DFT results

| Compound | Symmetry | System | Theory | Remark | Result | expt. |
|---|---|---|---|---|---|---|
| InTe | - | 2D sheet | PET-OMat-S (machine-learned potential) | - | formation enthalpy -0.35 eV/atom | - |
| Ca2ZnMoO6 | I4/m | - | PBEsol | - | total (electronic + ionic) dielectric constant 105.3 | - |
| orthorhombic perovskite DyCoO3 | - | - | PBE+U | - | formation enthalpy -2.66 eV/atom | - |
| ZrSiC2 | P3m1 | +1.6% (0001) biaxial strain | r2SCAN | - | lowest zone-center optical phonon frequency (negative if imaginary) 16.92 1/cm; direction-averaged optical dielectric constant 12.43; mean long-wavelength refractive index 3.525 | - |
| Ge3C5 | P-43m | - | PBEsol | - | mass per unit volume 5.708 g/cm^3; average distance from each atom to its closest neighbor 1.766 Å; lattice parameter a 4.324 Å; mean C-site bond distance (CN = 4) 1.835 Å | - |
| MgZnO2 | R3m | -1.6% (0001) biaxial strain | PBEsol | - | lattice parameter a 3.183 Å; unit-cell parameter c 15.90 Å; mass per unit volume 4.347 g/cm^3; average distance from each atom to its closest neighbor 1.957 Å; shortest O nearest-neighbour distance 1.948 Å; largest O–ligand distance in the first coordination shell 1.973 Å | - |
| Sr2Y2CP2 | P-6m2 | - | PBE | - | cell volume per atom 27.2 Å³/atom | - |
| PtFe2 | P-3m1 | - | r2SCAN | - | calculated VBM–CBM gap 0.00 eV | - |
| HgCd3S3Se | P3m1 | - | PBEsol | - | electron effective mass 0.05 m_e | - |
| LaAl4 | I4/mmm | - | r²SCAN+rVV10 | - | average DOS within approximately ±0.2 eV of the Fermi level 0.473 states/eV per atom | - |
| AuZn2InSe4 | I-42m | - | PBE | - | mass per unit volume 6.072 g/cm^3; average distance from each atom to its closest neighbor 2.534 Å; lattice parameter a 5.912 Å; unit-cell parameter c 11.87 Å; mean Au-site bond distance (CN = 4) 2.616 Å | - |
| Mn6In2CN | P4/mmm | -1% (001) biaxial strain | PET-OMat-S (machine-learned potential) | - | cell volume per atom 12.0 Å³/atom | - |
| SrTiO3 | P4mm | - | HSEsol | - | calculated VBM–CBM gap 3.25 eV | SrTiO3 (perovskite, Pm-3m): band gap = 3.3 eV |
| Ga3AlP4 | P3m1 | +2% uniaxial strain parallel to [0001] | HSE06@PBE | - | calculated VBM–CBM gap 2.07 eV | - |
| SnGeSi4 | Imm2 | - | PBEsol | doubtful: the gap is so narrow that the bands may be inverted | hole conductivity effective mass (directional harmonic mean) 0.152 m_e | - |
| Cs2AuTlI6 | P4/mmm | at 2 GPa | r2SCAN | - | ΔV/V0 -8.620 % | - |